rev-vdW-DF2 predicts that the band of the Si-Si stretch of SiH bonded to two Cl and Si (mixed with the symmetric Si-Cl stretch of Cl bonded to Si; motion of the slab's own bonds; one mode per cell) at the reacting site after the step SiH2Cl2(g) → SiHCl2* + H* (at the two atoms of one dimer (bare Si and bare Si)) on clean Si0.25Ge0.75(001)-(2×1) surface (slab model with a cell area of 2.5 nm²) (remark: the product may have lower forms) has a ν̃_harm of 430 cm^-1. LAK on r2SCAN geometries gives an O atom (bonded to 1 Ga and 2 Zn; 2.56 Å from the defect) at interstitial H (charge +1; as a hydroxyl; nearest metals Zn at 2.6 Å, Zn at 2.6 Å, Zn at 2.7 Å, Zn at 3.1 Å and Ga at 3.4 Å) in amorphous Ga-Zn-O with Ga:Zn = 1:5 (remark: such values missed their lab check; a learned potential made the glass; includes a lasting rearrangement of the glass) a NQCC C_Q for ¹⁷O of -3.54 MHz. one-shot HSE06 on r2SCAN+rVV10 orbitals and geometries predicts that an unsupported ultrathin film of rutile-phase SnO2 (P42/mnm) consisting of 10 cation planes parallel to (001) (HF adsorbed on both faces, 1 per 23 Å² on each) (remark: not checked against measurements; sensitive to the arrangement of H) has an IE shift vs. bare film (from bulk Ev, avg. of both faces) of 1.86 eV. rev-vdW-DF2 predicts that ScBr3* → ScBr2* + Br* on Sc-precovered Al/Sc-terminated Al3Sc(111) (10.3 Sc/nm²) (periodic surface cell of 1.16 square nanometres) (remark: this method missed its lab check on clean surfaces' barriers) has an Ea,app (from the gas-phase reactant) of -3.99 eV and a coverage-induced shift of the transition-state energy from its clean-surface value, both relative to the gas phase of -1.57 eV. r2SCAN on HSE06 geometries predicts that Al on Zr's site next to W on Hf's site in HfZrO4 in Pc (polar orthorhombic phase, Hf and Zr in alternate (001) planes, charge 0, spin 1/2, about C1 symmetry, nucleus: Zr with 7 O at 2.03 to 2.31 Å, 3.45 Å from the atom with the most spin) (remark: not checked against measurements) has a ⁹¹Zr nuclear quadrupole coupling constant (NQCC) of 19.9 MHz. PBE0-D3(BJ)//ωB97X-D3(BJ) gives the gas-phase dissociative ionization e⁻ + MnCp(CO)(NH3) → MnCp(NH3) + CO⁺ + 2 e⁻ (remark: not checked against measurements; a ground state's spin is unsure) a thermodynamic threshold energy at 0 K of 14.98 eV. transition-state theory on rev-vdW-DF2//r2SCAN+rVV10 gives the reaction As(CH3)3(g) → As(CH3)2* + CH3* (dissociative adsorption; As(CH3)2 goes to the P atom and CH3 to the Ga atom) at two bonded surface atoms (bare Ga and bare P) on clean (110) surface of GaP (computational cell spanning 1.25 nm^2) (remark: r2SCAN+rVV10 missed its lab check on barriers; a higher saddle may lie on the way) a log10 of the gas-surface reaction rate per available site (s⁻¹) at a reactant partial pressure of 1 Torr and 400 °C of -8.1, a log10 of the gas-surface reaction rate per available site (s⁻¹) at a reactant partial pressure of 1 Torr and 550 °C of -6.3, a log10 of the gas-surface reaction rate per available site (s⁻¹) at a reactant partial pressure of 1 Torr and 700 °C of -5.0, a base-10 log of the elementary-step rate constant, in s⁻¹, from the adsorbed initial state at 400 °C of -3.9, a base-10 log of the elementary-step rate constant, in s⁻¹, from the adsorbed initial state at 550 °C of -0.8 and a base-10 log of the elementary-step rate constant, in s⁻¹, from the adsorbed initial state at 700 °C of 1.3. RPBE on rescaled r2SCAN geometries predicts that an unsupported 0.5-nm-thick nanosheet with (0001) faces, made of Cu2Al3 intermetallic in P-3m1, trigonal (5-atomic-layer slab, Al-terminated on both sides, unrelaxed spacing of 0.95 Å to the subsurface Cu layer) has a DOS at EF of 0.488 states/(eV atom). HSE predicts that a substitutional B dopant complexed with a substitutional O dopant in C in Fd-3m, cubic (lowest-energy configuration for each charge state) has an E(+/0) - E_VBM of 1.32 eV, a pressure dependence of the (+1/0) level above EV, d(ET − EV)/dP of 6 meV/GPa and a ∂(E_CBM − ε(+1/0))/∂P of -1 meV/GPa. PBEsol on r2SCAN geometries predicts that the Re interstitial in molybdenum silicide (Mo3Si) in Pm-3n, cubic (remark: not checked against measurements; it pushes an atom of Si off its site) has a dissolution energy of Re, referenced to bulk Re of 7.30 eV. BEEF-vdW on rev-vdW-DF2 geometries predicts that an ordered monolayer of the carboxylic acid C13H23F3O2 (R-COOH → RCOO* + ½ H2, R = 12,12,12-trifluorododecyl) on Rh(111) (clean surface) (coverage 4.02 molecules nm⁻², 1 per surface cell) (remark: this kind of calculation missed its lab check; such changes were mostly too negative) has a work function change upon coating of 0.00 eV. r²SCAN predicts that rutile GeO2:Ti (P42/mnm) with Ti_Ge on 2.08% of Ge sites, 7.5×10²⁰ cm⁻³ (neutral dopants in a periodic supercell, undoped r2SCAN lattice parameters) (remark: not checked against measurements) has a direction-averaged linear strain of the lattice at zero stress of 0.090 %, a c-axis lattice strain upon cell relaxation of 0.084 %, a strain ⊥ c expected on cell optimisation of 0.094 %, a solute lattice expansion coefficient (linear strain per solute number density) of 1.21 Å^3 and a calculated band gap change due to dopant-induced lattice strain alone of -0.037 eV. PBEsol ΔSCF on r2SCAN+rVV10 geometries predicts that a C atom (bonded to O and Co, and to N of the surface) of intact adsorbed CoCp(CO)2 on bare AlN (10-10) substrate (areal coverage of 1.08 per square nanometer) (remark: not checked against measurements; less sure, as electrons probably drifted into a level that the hole pulls down) has a core-level C 1s binding-energy shift (relative to C bonded to O and Co in gaseous CoCp(CO)2) of -0.74 eV. DD-r2SCAN predicts that Se on Si's site next to interstitial Ni in diamond cubic Si in Fd-3m (net spin 0 μB at charge +2 and 1 μB at charge +1) (remark: such values missed their lab check) has an energy released on relaxing charge state +2 from the equilibrium geometry of charge state +1 to its own of 0.06 eV, a S (q = +2, from the q = +1 geometry) of 3.0, a ħΩ (charge +2, +2/+1 configuration coordinate) of 19 meV, an energy released on relaxing charge state +1 from the equilibrium geometry of charge state +2 to its own of 0.05 eV, a S (q = +1, from the q = +2 geometry) of 3.2 and a ħΩ (charge +1, +2/+1 configuration coordinate) of 16 meV. HSE predicts that Cl on C's site next to P on Si's site in 4H-SiC in P63mc (4H polytype, charge +1, spin 1/2, on the hexagonal site of C and the hexagonal site of Si, about Cs symmetry, nucleus: P with 3 C at 1.81 Å and 3 Si at 2.47 Å, part of the defect, 4.25 Å from the atom with the most spin) has a ∫(ρ↑ − ρ↓) dV over the atom's Voronoi cell of 0.000 electrons. r2SCAN ΔSCF on r2SCAN+rVV10 geometries gives a surface Si atom (bonded to 3 O, and to F of the adsorbate; 0.8 Å below the adsorbate-free surface's top heavy atom) beside adsorbed atomic F on hydroxylated α-cristobalite SiO2(101) (single silanols, 4.9 OH/nm²) (areal coverage of 0.61 per square nanometer) (remark: its lab check passed, but had no case like this; at best metastable, as a reacted form is lower; a bond of the surface opens) a binding energy Eb of the silicon 2p3/2 level with respect to the vacuum level of the surface without adsorbates (calibrated to one measured line) of 109.13 eV, a Si 2p3/2 binding energy shift relative to the substrate peak of 0.48 eV, an initial-state contribution to the substrate-referenced silicon 2p3/2 binding-energy shift of 0.29 eV and a ΔBE_final(Si 2p3/2) vs. substrate peak of 0.19 eV.